Computed values

PBEsol predicts that the point defect C_N (next to 6 Sc) in cubic Sc3InN4 (Pm-3m) (3.12% C) has a length of lattice vector a of 4.528 Å, a mean dopant-site bond length (CN = 6) of 2.276 Å and an atomic volume change ΔΩ/Ω0 of 0.272 %.

HSE06 predicts that the point defect Zn_Al (site 3 of 3) in orthorhombic Sc2InAl3N6 (Pmm2) (1 in 12) has a length of lattice vector a of 3.029 Å, a cell length b of 4.386 Å, a unit cell dimension c of 9.109 Å, a mean dopant-site bond length (CN = 6) of 2.159 Å and an atomic volume change ΔΩ/Ω0 of 0.720 %.

PBEsol gives Ir substituting for Fe (8-fold site) in Fe5Si3 (P63/mcm) (1 in 20) a length of lattice vector a of 6.637 Å, a unit cell dimension c of 4.685 Å, a mean dopant-site bond length (CN = 8) of 2.423 Å and an atomic volume change ΔΩ/Ω0 of 2.180 %.

r2SCAN predicts that the point defect C_Sb in trigonal InSb (P3m1) (1 in 18) has a length of lattice vector a of 4.556 Å, a unit cell dimension c of 7.506 Å, a mean dopant-site bond length (CN = 4) of 2.253 Å and an atomic volume change ΔΩ/Ω0 of -4.181 %.

PBEsol predicts that orthorhombic Ni5Sn (Cmmm) has a length of lattice vector a of 3.655 Å, a cell length b of 10.62 Å, a unit cell dimension c of 3.626 Å, a mass density of 9.730 g/cm³, a mean nearest-neighbour distance of 2.478 Å and a shortest nearest-neighbor distance of 2.430 Å.

r2SCAN gives the point defect B_C in orthorhombic Ge2Si7C (Imm2) (1 in 5) a length of lattice vector a of 3.712 Å, a cell length b of 3.757 Å, a unit cell dimension c of 26.66 Å, a mean dopant-site bond length (CN = 4) of 2.194 Å and an atomic volume change ΔΩ/Ω0 of 0.516 %.

r2SCAN gives the point defect In_Al (next to 6 Al, 4 Co and 4 Cu) in tetragonal CoNi2Cu2Al5 (P4mm) (1 in 20) a length of lattice vector a of 2.904 Å, a unit cell dimension c of 14.63 Å, a mean dopant-site bond length (CN = 14) of 2.755 Å and an atomic volume change ΔΩ/Ω0 of 1.576 %.

r2SCAN predicts that the point defect Cd_In in orthorhombic InGa2AlAs4 (Pmm2) (1 in 4) has a length of lattice vector a of 4.058 Å, a cell length b of 8.109 Å, a unit cell dimension c of 11.71 Å, a mean dopant-site bond length (CN = 4) of 2.618 Å and an atomic volume change ΔΩ/Ω0 of -0.207 %.